DFT results

| crystal | space group | system | functional | remark | ionization potential [eV] | measured |
|---|---|---|---|---|---|---|
| AlBNP(11-20) | P3m1, No. 156 | slab thickness = 7.9 Å | DFT (r2SCAN) | - | 5.32 | - |
| tetragonal stannous fluoride(0 0 1) | - | slab thickness = 12.4 Å | DFT (LDA) | - | 6.00 | - |
| Cd5S3Se2(0 1 0) | Cm, No. 8 | slab thickness = 4.3 Å | DFT (PBE) | - | 5.91 | - |
| Pb4Se3Te(1 0 0) | C2/m, No. 12 | slab thickness = 21.4 Å | HSEsol | - | 5.41 | - |
| SnGe2S3(11-20) | P3m1, No. 156 | slab thickness = 3.8 Å | DFT (PBE) | - | 4.88 | - |
| Al3InN4(0 1 0) | Cm, No. 8 | slab thickness = 8.0 Å | WC | - | 5.41 | - |
| In2SeS | - | As substitutional on Se in a sheet, site fraction 1/8 | hybrid DFT (HSE06) | - | 6.36 | - |
| SrGeMoO6(11-20) | P312, No. 149 | slab thickness = 10.3 Å | DFT (PBE) | - | 7.08 | - |
| wurtzite gallium nitride(10-10) | - | slab thickness = 5.6 Å | DFT (PBE) | - | 5.70 | GaN (P63mc): ionisation energy 7.5 eV (p-type; sum of electron affinity and band gap) |
| zinc-blende gallium antimonide(1 1 0) | - | slab thickness = 11.0 Å | hybrid DFT (HSE06) | - | 4.86 | ionisation energy 4.79 eV (single crystal, (110) face, 1x1 surface) |
| Zr2VN3 | P-3m1 | (10-10) surface, 5.4 Å film | DFT (PBE) | doubtful | 2.88 | - |
| SnGeSe4 | - | 2D form | HSEsol | - | 6.40 | - |